{"compound": "YCoC", "space_group": "P42/mmc", "system": "O substituting for C, 1 in 8", "method": "DFT-r2SCAN", "lattice parameter a [Å]": 3.633, "c [Å]": 6.857, "average distance from the dopant site to its 2 nearest neighbors [Å]": 1.890, "relative change in volume per atom [%]": -0.844}
{"compound": "ordered CuGa0.75Al0.25O2", "space_group": "P2/m", "method": "DFT-HSE06", "calculated widest band gap in the vicinity of the Fermi level [eV]": 2.671, "calculated energy gap between occupied and unoccupied states [eV]": 2.671}